{"formula": "Ta5C3P2", "sg": "R-3m", "xc": "vdW-DF3-opt1", "remark": "doubtful: it includes the strain energy of another functional's geometry", "formation energy [eV per atom]": -0.78}
{"formula": "tetragonal iridium rhodium germanide (IrRhGe4)", "sg": "P4/mmm", "xc": "LDA", "density of states within about 0.2 eV of the Fermi level [states/eV per atom]": 0.424}
{"formula": "Mo4RhPt", "sg": "F-43m", "xc": "SCAN", "density of states within about 0.2 eV of the Fermi level [states/eV per atom]": 0.779}
{"formula": "rhombohedral In3Al2N2As3", "sg": "R3m", "case": "biaxially strained by +2.4% in the (0001) plane", "xc": "PBEsol", "volume [Å³ per atom]": 21.2}
{"formula": "rhombohedral Sc5SeTe4", "sg": "R-3m", "xc": "MACE-MPA-0 (machine-learned potential)", "formation energy [eV per atom]": -1.22}
{"formula": "TiSe", "sg": "Pnma", "case": "-3.6% biaxial strain in the (001) plane, other dimensions held", "xc": "LAK", "reflectance at 589 nm [%]": 46.44, "refractive index at 589 nm": 2.913, "extinction coefficient at 589 nm": 2.538, "refractive index at 193 nm": 2.430, "extinction coefficient at 193 nm": 1.921}
{"formula": "monoclinic cadmium bismuth oxide (CdBi2O4)", "sg": "C2/m", "xc": "r2SCAN+rVV10", "remark": "doubtful", "mean electron effective mass [electron masses]": 0.68}
{"formula": "monoclinic TaOBr2I", "sg": "C2/m", "xc": "LDA", "remark": "doubtful", "mean electron effective mass [electron masses]": 2.40}